{"compound": "adsorbed SiH₃CH₃ on the Si-terminated (110) surface of Mo₃Si at a preadsorbed Si coverage of 8.9 atoms nm⁻²", "system": "surface cell area 1.35 nm²", "method": "r2SCAN+rVV10//rev-vdW-DF2", "remark": "the same calculation in rev-vdW-DF2 missed its lab check on clean surfaces; it binds differently on the clean surface", "change in adsorption energy relative to the clean surface (positive = weaker binding) [eV]": 1.18}
{"compound": "4H-SiC", "system": "As–Mg defect pair (As_Si–Mg_Si), most stable geometry for each charge state", "method": "DFT-HSE06", "remark": "not checked against measurements", "lowest principal value of the force dipole tensor at defect charge q = 0 (positive when it dilates the crystal) [eV]": 10.4, "P2 (q = 0), elastic dipole tensor eigenvalue with P1 ≤ P2 ≤ P3 (positive for expansion) [eV]": 14.2, "largest eigenvalue of the defect force-dipole tensor at charge 0 (positive when the defect expands the lattice) [eV]": 15.9}
{"compound": "W", "space_group": "Pm3̄n", "system": "interstitial Si diffusion", "method": "DFT-r2SCAN", "remark": "this method missed its lab check", "highest transition-state energy, with the substitutional dopant as the zero of energy [eV]": 5.38}
{"compound": "gas-phase conversion of SiH₂ClN(CH₃)₂ to SiHCl₂N(CH₃)₂ via protonolysis by HCl with release of H₂", "method": "transition-state theory with Eckart tunneling on ωB97M-V//ωB97X-D3(BJ)", "remark": "this method missed its lab check on rates", "log10 k at 100 °C (high-pressure limit, k in cm³ molecule⁻¹ s⁻¹)": -31.5, "log10 k at 200 °C (high-pressure limit, k in cm³ molecule⁻¹ s⁻¹)": -27.6, "log10 k at 300 °C (high-pressure limit, k in cm³ molecule⁻¹ s⁻¹)": -25.0, "log10 k at 400 °C (high-pressure limit, k in cm³ molecule⁻¹ s⁻¹)": -23.1}
{"compound": "gas-phase conversion of AlH₂(CH₃) to AlH₃ via protonolysis by H₂ with release of CH₄", "method": "transition-state theory with Eckart tunneling on r2SCAN-D4//ωB97X-D3(BJ)", "remark": "the same calculation in ωB97M-V missed its lab check on rates", "log10 k at 100 °C (high-pressure limit, k in cm³ molecule⁻¹ s⁻¹)": -24.4, "log10 k at 200 °C (high-pressure limit, k in cm³ molecule⁻¹ s⁻¹)": -22.0, "log10 k at 300 °C (high-pressure limit, k in cm³ molecule⁻¹ s⁻¹)": -20.3, "log10 k at 400 °C (high-pressure limit, k in cm³ molecule⁻¹ s⁻¹)": -19.1}
{"compound": "gas-phase dissociative ionization e⁻ + Se(NH2)(NEt2) → Se(NEt2)⁺ + NH2 + 2 e⁻", "method": "PBE0-D3(BJ)//ωB97X-D3(BJ)", "remark": "not checked against measurements", "0 K thermochemical limit for the reaction [eV]": 9.64}
{"compound": "Ge", "system": "Al–S defect pair (Al_Ge–S_Ge), M_tot = 1 μ_B at q = 0, M_tot = 0 μ_B at q = -1", "method": "DFT-HSE06", "remark": "it has rearranged away from the named sites; one vibration describes it poorly; from an extrapolated curve; such barriers missed their lab check, and real ones can be far lower", "hole capture barrier Eb (classical, CCD, initial charge state q = -1) [eV]": 0.00}
{"compound": "O vacancy with 2 added H near the a-HfO₂/a-SiO₂ interface (model 2)", "system": "in the amorphous HfO₂, 0.3 Å away from interface 1", "method": "HISS", "remark": "one site in one model; a lower structure may be missing; includes a wider rearrangement of the stack; its depth differs with its charge; not checked against measurements", "total binding energy with respect to 2 isolated H atoms (positive = stable), with the charge state held at +2 [eV]": 4.78}
{"compound": "(CH₃)₂NNH₂ adsorbed on Ir(111) with a precoverage of 7.8 NH nm⁻²", "system": "surface cell area 1.03 nm²", "method": "rev-vdW-DF2", "remark": "the layer has a lower arrangement that the search missed", "q_Bader(ads) [e]": -0.02, "ΔΦ (after minus before adsorption) [eV]": -0.06, "highest harmonic wavenumber of the adsorbate [cm⁻¹]": 3237}
{"compound": "GaN", "space_group": "P63mc", "system": "recoiling N atom, wurtzite structure, bonded to 4 Ga, 192-atom cell at 0 K, kicked about 3° off the line of one of its bonds, towards that neighbour, 3° from pointing at a bonded neighbour, 71° from the c axis, on a line that passes 0.1 Å from the Ga atom 1.9 Å ahead, one trajectory after a recoil of 29.7 eV", "method": "PBEsol on r2SCAN geometries", "remark": "not checked against measurements", "excess potential energy ΔE_pot over the pristine lattice at the trajectory's highest-energy snapshot [eV]": 24.64}
{"compound": "α-cristobalite SiO2(101) with 4.9 single silanols per nm²", "system": "band of the O-H stretch of hydrogen-bonded OH bonded to Si (one mode per cell) at the reacting site before the step Hf-O-H* + Hf(NMe2)4 → Hf-O-Hf(NMe2)3* + HNMe2 (earlier: HfCl4 binds at O-H and loses Cl as HCl, then H2O replaces the grafted group's Cl with OH, releasing HCl (three times)), 1.6 nm² cell", "method": "rev-vdW-DF2", "remark": "not checked against measurements", "out-of-plane IR intensity per cell [km/mol]": 240}
{"compound": "H_i in a-In-Al-Zn-O (In:Al:Zn = 3:1:2)", "system": "site-averaged value", "method": "HISS", "remark": "a learned potential made the glass; not checked against measurements", "lowest single-hop barrier, charge +1, proton hopping to another O [eV]": 0.73}
{"compound": "gaseous MoCl(CO)3", "system": "name: tricarbonylchloromolybdenum", "method": "G0W0@ωB97X-D3(BJ)//ωB97X-D3(BJ)", "remark": "not checked against measurements", "ionisation energy of occupied level 13, counted from the highest, degenerate levels grouped [eV]": 18.8, "ionisation energy of occupied level 14, counted from the highest, degenerate levels grouped [eV]": 19.3, "ionisation energy of occupied level 15, counted from the highest, degenerate levels grouped [eV]": 19.6, "ionisation energy of occupied level 16, counted from the highest, degenerate levels grouped [eV]": 24.2, "ionisation energy of occupied level 17, counted from the highest, degenerate levels grouped [eV]": 34.8, "ionisation energy of occupied level 18, counted from the highest, degenerate levels grouped [eV]": 35.2}
{"compound": "bare (110)-oriented RuO₂ surface", "system": "ordered monolayer of the alcohol C8H18O (R-OH → RO* + H*, R = octyl, H* on a surface anion), molecular coverage 3.4 nm⁻², 2 per periodic cell", "method": "r2SCAN+rVV10 on rev-vdW-DF2 geometries", "remark": "not checked against measurements; r2SCAN+rVV10's magnetism here may be an artefact; without spin, though the layer may be magnetic", "monolayer formation energy per molecule from the uncoated substrate and the vapor (negative values favorable) [eV]": -2.39}
{"compound": "monoclinic As₂Se₃", "system": "Rh-on-As substitution, Wyckoff position 4e, coordinated by 3 Se at 2.42 Å on average", "method": "r2SCAN+rVV10", "shortest Rh–Se separation, defect charge +1 [Å]": 2.34, "off-centre displacement of the Rh atom at charge +1 [Å]": 0.44, "shortest Rh–Se separation, defect charge 0 [Å]": 2.39, "off-centre displacement of the Rh atom at charge 0 [Å]": 0.49, "shortest Rh–Se separation, defect charge -1 [Å]": 2.47, "off-centre displacement of the Rh atom at charge -1 [Å]": 0.52}
{"compound": "amorphous In-Zn oxide (In:Zn = 1:3)", "system": "O atom (bonded to 3 Zn at 1.90 to 1.94 Å), defect-free, quenched sample 5", "method": "DFT-r2SCAN", "remark": "such values missed their lab check; a learned potential made the glass", "C_Q(¹⁷O) [MHz]": 3.50, "EFG asymmetry parameter η": 0.40}
{"compound": "decomposition of SiH₂I₂* to SiHI₂* + H* over silicon-terminated CoSi₂(111) with preadsorbed chlorine (9.0 atoms/nm²)", "system": "surface cell area 1.12 nm²", "method": "r2SCAN+rVV10//rev-vdW-DF2", "remark": "the same calculation in rev-vdW-DF2 missed its lab check on clean surfaces' barriers; the surface itself rearranges; the layer rearranges into a higher form than its reference, and a lower one may exist; may include a further rebuilding of the surface; the clean surface's value is doubtful", "change in transition-state energy from the clean surface, with both energies relative to the gas [eV]": 2.58}
{"compound": "gaseous Y(vinyl)3", "system": "name: trivinylyttrium", "method": "ωB97X-D3(BJ)", "zero-point energy [eV]": 3.317}
{"compound": "amorphous In-Ga-Zn oxide (In:Ga:Zn = 3:1:1)", "system": "In atom (bonded to 6 O; 2.60 Å from the defect) at interstitial H (charge -1; as a hydroxyl; nearest metals Ga at 2.4 Å, Zn at 2.5 Å, In at 2.6 Å, In at 2.8 Å and In at 2.9 Å)", "method": "HSE06 on r2SCAN geometries", "remark": "such values missed their lab check, which had only other elements; a learned potential made the glass; it may ionize in a larger cell; metals trap two of the electrons, and in HSE06 such forms are almost never as stable as charge +1; includes a lasting rearrangement of the glass", "C_Q (e²qQ/h) of ¹¹⁵In [MHz]": -263}
{"compound": "monoclinic HfO₂", "system": "Rh interstitial, charge +2, spin 1/2, about Ci symmetry, nucleus: Hf with 7 O at 2.04 to 2.24 Å, 7.03 Å from the atom with the most spin, mean of 2 alike", "method": "r2SCAN on HSE06 geometries", "remark": "hardly checked against measurements for such a metal; the isotropic part lacks core polarization", "¹⁷⁷Hf isotropic hyperfine parameter a_iso [MHz]": 2.27, "¹⁷⁷Hf anisotropic hyperfine parameter b (A∥ = a + 2b) [MHz]": 0.14}
{"compound": "Si-O acid hydrolysis of Si(OH)₃-OH by H₃O⁺(aq)", "system": "associative pathway, 2 additional explicit waters, etchant concentration 1 mol/L", "method": "PBE0-D3(BJ)/SMD//B3LYP-D4", "remark": "this method missed its lab check; probably too high, as the hydronium must stay beside the bond", "ΔGRC relative to isolated reactants (T = 25 °C) [kJ mol⁻¹]": 24.0, "Gibbs free energy of the first transition state (Si-O bond formation) relative to the separated reactants at 25 °C [kJ mol⁻¹]": 57.7, "ΔG of the adduct intermediate with respect to the separate reactants at 25 °C [kJ mol⁻¹]": 54.7, "Gibbs energy of the Si–O cleavage/H-transfer transition state TS2 at 25 °C relative to the reactants at infinite separation [kJ mol⁻¹]": 57.8, "Gibbs free energy of the product complex relative to the separated reactants at 25 °C [kJ mol⁻¹]": 24.0}
{"compound": "amorphous gallium zinc oxide with an atomic Ga:Zn ratio of 1:2", "system": "O atom (bonded to 1 Ga and 2 Zn; 2.81 Å from the defect) at interstitial H (charge +1; as a hydroxyl; nearest metals Ga at 2.3 Å, Zn at 2.4 Å, Ga at 2.4 Å, Ga at 2.6 Å and Zn at 2.7 Å)", "method": "DFT-r2SCAN", "remark": "not checked against measurements; a learned potential made the glass; without the cell's charged background, about 0.2 eV higher per unit of positive charge; with the core hole its sign may differ", "initial-state O 1s binding energy relative to the average for oxygen in the defect-free film [eV]": -0.28, "O 1s BE shift (initial state only, same atom, defective minus pristine) [eV]": -0.01}
{"compound": "clean monoclinic ZrO₂(001)", "system": "ordered monolayer of the alcohol C10H5F17O (R-OH → RO* + H*, R = 1H,1H,2H,2H-perfluorodecyl, H* on a surface anion), molecular coverage 2.48 nm⁻², 2 per periodic cell", "method": "rev-vdW-DF2", "remark": "not checked against measurements; the surface may rebuild to a lower form", "monolayer formation energy per molecule from the uncoated substrate and the vapor (negative values favorable) [eV]": -2.74, "areal reaction energy ΔE/A (uncoated surface and gas as reference, ΔE < 0 favorable) [eV/nm²]": -6.8}
{"compound": "wurtzite BeO", "space_group": "P6₃mc", "system": "interstitial In diffusion, path: the lowest for long-range travel, charge +1", "method": "DFT-r2SCAN", "remark": "a rival form or path lies close; it may have changed its form; not checked against measurements", "migration energy at +2% biaxial strain in the (001) plane [eV]": 2.263}
{"compound": "gaseous Co(C2Me2)(CO)(NO)", "system": "name: (2-butyne)(carbonyl)(nitrosyl)cobalt", "method": "G0W0@ωB97X-D3(BJ)//ωB97X-D3(BJ)", "remark": "not checked against measurements; spin-contaminated", "ionisation energy of occupied level 25, counted from the highest, degenerate levels grouped [eV]": 16.5, "ionisation energy of occupied level 26, counted from the highest, degenerate levels grouped [eV]": 17.1, "ionisation energy of occupied level 27, counted from the highest, degenerate levels grouped [eV]": 19.0, "ionisation energy of occupied level 28, counted from the highest, degenerate levels grouped [eV]": 20.6, "ionisation energy of occupied level 29, counted from the highest, degenerate levels grouped [eV]": 22.1, "ionisation energy of occupied level 30, counted from the highest, degenerate levels grouped [eV]": 22.2}
{"compound": "gaseous P(vinyl)3", "system": "name: trivinylphosphine", "method": "G0W0@ωB97X-D3(BJ)//ωB97X-D3(BJ)", "remark": "not checked against measurements", "ionisation energy of occupied level 15, counted from the highest, degenerate levels grouped [eV]": 20.9, "ionisation energy of occupied level 16, counted from the highest, degenerate levels grouped [eV]": 24.2, "ionisation energy of occupied level 17, counted from the highest, degenerate levels grouped [eV]": 25.0}
{"compound": "layered hexagonal phase of AlN with an yttrium cation fraction of 33.3%, constrained to stay flat", "system": "epitaxially strained to the (0001) plane of the wurtzite phase at +3% biaxial strain, single Al₃₂Y₁₆N₄₈ SQS", "method": "DFT (LDA)", "remark": "not checked against measurements", "energy difference from the wurtzite film, E − E_film(wurtzite) [meV per formula unit]": 158.8}
{"compound": "bare Ta(100)", "system": "recoil ejection of Ta from the surface, kick along the outward normal to the Ta atom, which has 9 Ta-Ta bonds to the surface and is outermost, 0.87 nm² cell at 0 K, one trajectory after a recoil of 9.841 eV", "method": "r2SCAN molecular dynamics", "magnetic moment from the spin density inside the Ta's atomic spheres at a simulation time of 16.53 fs [Bohr magnetons]": 0.00, "magnetic moment from the spin density inside the Ta's atomic spheres at a simulation time of 35.06 fs [Bohr magnetons]": 1.48, "magnetic moment from the spin density inside the Ta's atomic spheres at a simulation time of 52.64 fs [Bohr magnetons]": 1.88, "magnetic moment from the spin density inside the Ta's atomic spheres at a simulation time of 77.42 fs [Bohr magnetons]": 2.08, "magnetic moment from the spin density inside the Ta's atomic spheres at a simulation time of 107.81 fs [Bohr magnetons]": 2.20, "magnetic moment from the spin density inside the Ta's atomic spheres at a simulation time of 143.53 fs [Bohr magnetons]": 2.24}
{"compound": "Au", "space_group": "Fm3̄m", "system": "free-standing 0.71 nm thick (111) film, slab of 3 atomic layers, ordered H adlayer (6.8 atoms/nm²) on the top surface, 300 K, transport along [101̄]", "method": "PBEsol on rescaled r2SCAN geometries", "remark": "not checked against measurements", "G_ball/W (ΔEF = -0.2 eV) [G₀/nm]": 6.39, "G_ball/W (ΔEF = -0.1 eV) [G₀/nm]": 6.80, "G_ball/W (ΔEF = +0.1 eV) [G₀/nm]": 6.08, "G_ball/W (ΔEF = +0.2 eV) [G₀/nm]": 6.08}
{"compound": "Si dangling bond back-bonded to two Si and one O near the interface of the HfO₂/SiO₂/Si(001) stack", "system": "0.6 Å into the Si from interface 1, the upper (001) face of Si against SiO2, total charge 0, reaction: Si-H + H2O → Si-OH + H2", "method": "r2SCAN+rVV10", "remark": "one path at one site in one model; r2SCAN's zero-point terms may not suit the hybrids; not checked against measurements", "energy of the activated complex (ref. charge-neutral passivated site alone and free H₂O) [eV]": 1.39}
{"compound": "Ru(0001), with a full layer of H in fcc hollows", "system": "C atom (bonded to 3 H and N; one of 2 alike) of intact adsorbed SiH3(NMe2), coverage 0.99 per nm²", "method": "PBEsol ΔSCF on r2SCAN+rVV10 geometries", "remark": "its lab check passed, but had no case like this", "C 1s core-level binding energy relative to EF (calibrated against one experimental peak) [eV]": 285.60}
{"compound": "clean rutile TiO₂ (110) surface", "system": "ordered monolayer of the phosphonic acid C7H9O3P (R-PO(OH)2 → RPO3H* + H*, R = benzyl, H* on a surface anion), molecular coverage 3.49 nm⁻², 2 per periodic cell", "method": "BEEF-vdW on rev-vdW-DF2 geometries", "remark": "not checked against measurements; sensitive to the slab's thickness; protons moved, so the layer isn't quite the equation's product", "monolayer formation energy per molecule from the uncoated substrate and the vapor (negative values favorable) [eV]": -1.93}